underdense amorphous InGaZnO₄ of density 5.24 g/cm³, O atom (bonded to 2 In and 2 Zn; 3.53 Å from the defect) at an O vacancy holding one H (charge +1; as H on metal; the missing O was bonded to 1 In, 1 Ga and 1 Zn; nearest metals In at 2.1 Å, Zn at 2.4 Å, Ga at 3.3 Å, In at 3.5 Å and Zn at 3.7 Å) by r2SCAN (remark: not checked against measurements; a learned potential made the glass; includes a lasting rearrangement of the glass; without the cell's charged background, about 0.2 eV higher per unit of positive charge; with the core hole its sign may differ) -> initial-state O 1s binding-energy shift (relative to its element's mean in the defect-free film) -0.11 eV, initial-state O 1s binding-energy shift (relative to the same atom without the defect) -0.57 eV